Calculated properties

Formula; System; Method; Remark; First-neighbour distance of the Rh atom [Å]
amorphous GeS2 with one added Rh atom; q = 0, average of the lowest-energy sites of the cells; DFT (r2SCAN); "this method missed its lab check; a learned potential made the glass; the guest binds to a flaw of the glass in some cells"; 2.32
interstitial Rh atom in a-SiO2 with an OH:Si ratio of 1:6; q = +3, average of the lowest-energy sites of the cells; DFT (r2SCAN); "this method missed its lab check; the glass is a bond-switching model"; 1.91
amorphous ZrSiO4 with one added Rh atom; q = +2, average of the lowest-energy sites of the cells; DFT (r2SCAN); "this method missed its lab check; a learned potential made the glass"; 2.04